DFT-PBEsol gives TiMo (Pm-3m) a near-Fermi-level density of states (DOS, window half-width ≈ 0.2 eV) of 1.685 states/eV per atom, an average band velocity magnitude at EF of 4.243 10⁵ m/s, a Drude plasma energy ħω_p averaged over directions of 8.665 eV and a mean ρ0 × λ over crystal directions of 3.642 10⁻¹⁶ Ω m². HSE06@PBE gives cubic perovskite cesium cadmium fluoride (+2% biaxial strain in the (001) plane, other dimensions held) a computed smallest direct gap of 6.359 eV. DFT-PBEsol predicts that Ga3P2As (No. 156) has a Debye temperature derived from elastic moduli of 395.2 K. DFT-r2SCAN predicts that WMoIrAg (Pmm2) has an enthalpy of formation of 0.22 eV atom⁻¹.